First-principles data

Tc$_2$TaZr [Fm$\bar{3}$m, #225] by r²SCAN -> ΔE$_f$ -0.5 eV/atom
V$_7$Nb$_7$MgAsO$_{32}$ [P1, #1] by r2SCAN+U -> site magnetic moment (max.) 1.45 μ_B, μ$_{0M}$ 0.00 T, FM stabilisation energy against the most favourable competing order -4 meV per magnetic atom
Cs2Mo3O10 [C2/c] by r²SCAN -> V/N 20 Å³ per atom
GaCo$_3$Ta$_2$ [P6$_3$/mmc, #194], (11$\bar{2}$2) slab by r²SCAN -> specific surface energy 2.6 J/m2
AlInSb$_2$ [I$\bar{4}$2d, #122], (110) slab by r²SCAN -> specific surface energy 0.5 J/m2
GeSiHCl [P3m1, #156] by HSE06 -> calculated lowest direct bandgap 2.37 eV, bandgap calculated with spin–orbit coupling (SOC) 2.31 eV
V$_{21}$LuTe$_{22}$Se$_{17}$S$_3$ [Cm, #8] by r²SCAN -> ΔE$_f$ -0.7 eV/atom
PbAu$_2$Ca$_6$Cs$_2$Sb$_3$ [P4mm, #99] by r2SCAN+rVV10 -> ρ 5.24 g/cc, energy above the lowest-energy combination of other phases 86 meV per atom, cohesive energy per atom 3.30 eV/atom, DOS at the Fermi level 0.28 per eV per atom
CsBaAu2Sb2 [P-3m1] by a learned potential, on slabs that it relaxed and DFT didn't -> mean surface energy γ of the equilibrium morphology (slabs relaxed by ML force field, not by DFT) 0.57 J/m2, Wulff area fraction of the main facet family from slabs relaxed with a machine-learning potential but not with DFT 24 %, flatness of the equilibrium crystal shape from slabs relaxed with a machine-learning potential rather than DFT 1.43, elongation of the Wulff polyhedron based on surface slabs relaxed by a machine-learned force field instead of DFT 1, Wulff shape sphericity (MLIP-relaxed slabs, no DFT relaxation) 0.94
TaO(AsO4) [Pnma] by r²SCAN -> V/N 15 Å³ per atom
Ag3PdIn2(SO4)6 [P-1] by r2SCANh -> V/N 13 Å³ per atom
Al$_{14}$Ga$_8$Mg$_3$Sr$_8$Li$_7$N$_{31}$ [P1, #1] by r²SCAN -> ΔE$_f$ -1.1 eV/atom
antiperovskite AlLa$_3$C by r2SCAN+rVV10 -> V/N 28 Å³ per atom
Th$_5$SrSb$_3$ [Pm, #6] by r2SCAN+rVV10 -> ρ 9.43 g/cc, energy above the lowest-energy combination of other phases 186 meV per atom, cohesive energy per atom 5.30 eV/atom, DOS at the Fermi level 0.75 per eV per atom
GaLuBaSe$_4$ [Pnma, #62] by an estimate of Ce³⁺'s light (r2SCAN+U ΔSCF and a learned potential's force constants, scaled to measurement) -> estimated E$_{em}$ (Ce³⁺, 5d→4f) 2.42 eV
TlBa2NbO6 [Fm-3m], neutral O vacancy by HSE06 -> change in total cell magnetization due to one vacancy 0.00 μ_B